VTl2F4 in I4/mmm / DFT-r2SCAN / magnetic moment 0.4 μB/atom
(110) Sc2CrF8 surface in C2/m, No. 12, 15.3-Å-thick slab / PBEsol+U / magnetic moment 0.4 μB/atom
SmSF in P4/nmm, No. 129 / HISS / magnetic moment 1.7 μB/atom
(010) BaVSn2F8 surface in P-1, No. 2, 5.5-Å-thick slab / DFT-HSE06 / magnetic moment 0.2 μB/atom
Sc2Mn2CoAl in C2/m, No. 12 / PBEsol+SOC / magnetic moment 0.3 μB/atom
Ag7Mn in P-1, No. 2 / DFT-PBEsol / magnetic moment 0.5 μB/atom
NbFeGe in Pnma, (001) surface, 10.5 Å film / vdW-DF / magnetic moment 0.8 μB/atom
VSnO4 in Cmmm, No. 65 / DFT-HSE06 / magnetic moment 0.2 μB/atom